Formula  Symmetry  Theory  Crystallographic density Dx [g/cm3]  Energy relative to competing phases [meV atom⁻¹]  DOS at EF [per eV per atom]
Pr2BiN  P4/nmm  DFT-r2SCAN  7.76  2  0.12